{"formula": "MgPb2S3", "sg": "Immm", "xc": "LDA", "CBM effective mass [m_0]": 0.24}
{"formula": "Ga2 In2 Se5 Te1", "sg": "No. 8", "xc": "BEEF-vdW", "remark": "doubtful: the gap is so narrow that the bands may be inverted", "CBM effective mass [m_0]": 0.10}